DFT results

| compound | case | method | remark | reaction energy for uptake of the ligand [eV] |
|---|---|---|---|---|
| m-HfO2(-111) fluorinated to 18.3 F per nm² | reaction Hf* + THF(g) → Hf(THF)* at a top Hf atom (originally bonded to 6 F; already out on the surface, 6.3 Å from its lattice site), in a rebuilt form of the surface, 1.31 nm² cell | rev-vdW-DF2//r2SCAN+rVV10 | not checked against measurements; a state may be metastable; the surface has many rebuilt forms, and lower ones may exist; the surface is metastable, as it has a lower form | -1.38 |
| (01-12) surface of α-AlF3 at its hexacoordinate site | reaction Al* + NH3(g) → Al(NH3)* at a top Al atom (originally bonded to 6 F), 1.92 nm² cell | rev-vdW-DF2//r2SCAN+rVV10 | not checked against measurements; a state may be metastable | -1.72 |
| β-ZrF4(100) with one ZrF4 adunit | reaction Zr(OH)2* + F* + H2O(g) → Zr(OH)3* + HF(g) at the added Zr atom (originally bonded to 6 F), 1.54 nm² cell | ωB97M-V//r2SCAN+rVV10 | not checked against measurements | 0.19 |